Calculated properties

TiCu3NaSe4 (#215), temperature: 300 | r2SCAN | lattice thermal conductivity in its best direction at 300 K by the Boltzmann equation in r2SCAN 1.60 W/(m K) | mean lattice thermal conductivity with one isotope of each element at 300 K by the Boltzmann equation in r2SCAN 1.61 W/(m K) | share of the heat-carrying phonons' scattering that is by four-phonon collisions at 300 K by the Boltzmann equation in r2SCAN 14.4 % | free path beyond which half of the heat is carried at 300 K by the Boltzmann equation in r2SCAN 12.1 nm | lattice thermal conductivity along a at 300 K by the Boltzmann equation in r2SCAN 1.60 W/(m K) | lattice thermal conductivity along b at 300 K by the Boltzmann equation in r2SCAN 1.60 W/(m K)
Sn2CdBeAs4 (#121) | r2SCAN+rVV10 | lattice thermal conductivity in its best direction at 300 K by the Boltzmann equation in r2SCAN 14.93 W/(m K)